GGA-PBE run on LaInSb [I41md] finished: density of states within about 0.2 eV of the Fermi level = 0.438 states/eV per atom
PBE+rVV10L run on PdPt3SiGe3 [Pm] finished: density of states within about 0.2 eV of the Fermi level = 0.248 states/eV per atom
GGA-PBEsol run on Ru7Pt [Im-3m], on the lattice of Ru7Co finished: density of states within about 0.2 eV of the Fermi level = 1.961 states/eV per atom
r2SCAN meta-GGA run on SiTi [I-4m2], on the lattice of SiSn finished: density of states within about 0.2 eV of the Fermi level = 0.400 states/eV per atom, mean Fermi velocity = 3.132 10⁵ m/s
WC run on tetragonal barium iron arsenide [I4/mmm], +2.4% biaxial strain in the (001) plane finished: density of states within about 0.2 eV of the Fermi level = 0.560 states/eV per atom
GGA-PBE run on fcc platinum, -0.5% biaxial strain in the (001) plane finished: density of states within about 0.2 eV of the Fermi level = 1.882 states/eV per atom, mean Fermi velocity = 4.011 10⁵ m/s, energy relative to the unstrained cell = 0.414 meV/atom, mean in-plane stress, positive in tension = -0.977 GPa
GGA-PBEsol run on HfTiC [R3m], +1.5% biaxial strain in the (10-10) plane finished: density of states within about 0.2 eV of the Fermi level = 0.601 states/eV per atom, mean Fermi velocity = 3.132 10⁵ m/s, energy relative to the unstrained cell = 5.166 meV/atom, mean in-plane stress, positive in tension = 4.180 GPa
GGA-PBEsol run on AlSnTe2 [P4/mmm], on the lattice of InSnTe2 finished: density of states within about 0.2 eV of the Fermi level = 0.434 states/eV per atom, mean Fermi velocity = 5.715 10⁵ m/s